First-principles data

Crystal  Symmetry  Case  Theory  Remark  Result
monoclinic hafnia  -  C at an interstitial site, net spin 1 μB at charge +3 and 0 μB at charge +2, in a metastable form at charge +3  HISS  one charge is never the lowest (negative U); such values missed their lab check  emission width at 0 K (electron capture at charge +3) 0.66 eV
IGZO (InGaZnO4)  P2/m  oxygen–gallium divacancy (V_O–V_Ga), with its cations ordered, on the O site with 2 Ga + 2 Zn neighbours at a mean 1.99 Å, net spin 1 μB at charge +2 and 2 μB at charge +1, in a metastable form at charge +2  DD-r²SCAN  may be a broken-symmetry spin state; one charge is never the lowest (negative U); such values missed their lab check  emission width at 0 K (electron capture at charge +2) 0.49 eV
4H-silicon carbide  -  In on the Si site, on the hexagonal site of Si, net spin 1 μB at charge 0 and 0 μB at charge -1  HISS  such values missed their lab check  emission width at 0 K (electron capture at charge 0) 0.42 eV
beta-silicon nitride  P6_3/m  Pt on the Si site, net spin 1 μB at charge -1 and 0 μB at charge -2  HISS  the spin is unsure; such values missed their lab check  emission width at 0 K (electron capture at charge -1) 0.47 eV; emission width at 0 K (hole capture at charge -2) 0.50 eV
low quartz (silicon dioxide)  -  O self-interstitial, net spin 1 μB at charge +1 and 0 μB at charge 0, in a metastable form at charge +1  HISS  such values missed their lab check  emission width at 0 K (electron capture at charge +1) 0.79 eV
monoclinic zirconium dioxide  P2_1/c  H at an interstitial site, net spin 1 μB at charge 0 and 0 μB at charge -1, in a metastable form at charge -1  HISS  one charge is never the lowest (negative U); a lower electronic state was found; the host also self-traps holes; such values missed their lab check  emission width at 0 K (hole capture at charge -1) 0.51 eV
α-gallium(III) nitride  -  Rh at an interstitial site, net spin 1 μB at charge 0 and 0 μB at charge -1, in a metastable form at charge 0  HSE06 hybrid DFT  such values missed their lab check  emission width at 0 K (hole capture at charge -1) 0.42 eV
c-silicon  -  In-vacancy complex (V_Si–In_Si), net spin 0 μB at charge +1 and 1 μB at charge 0  DD-r²SCAN  it has rearranged away from the named sites; such values missed their lab check  emission width at 0 K (electron capture at charge +1) 0.06 eV; emission width at 0 K (hole capture at charge 0) 0.07 eV
zinc-blende SiGe  F-43m  vacancy of Si, an ordered alloy, net spin 2 μB at charge -2 and 1 μB at charge -3  HSE06 hybrid DFT  the spin is unsure; such values missed their lab check  emission width at 0 K (hole capture at charge -3) 0.09 eV
HfSiO4  I41/amd  vacancy of Si, net spin 2 μB at charge -2 and 1 μB at charge -3  r2SCAN meta-GGA  one charge is never the lowest (negative U); the spin is unsure; such values missed their lab check  emission width at 0 K (electron capture at charge -2) 0.45 eV
beta-Ga2O3  C2/m  vacancy of O next to interstitial H, on the O site with 4 Ga neighbours at a mean 2.01 Å, net spin 0 μB at charge +3 and 1 μB at charge +2, in a metastable form at charge +2  r2SCAN meta-GGA  one charge is never the lowest (negative U); the pair isn't bound at some charges; the host also self-traps holes; such values missed their lab check  emission width at 0 K (hole capture at charge +2) 0.44 eV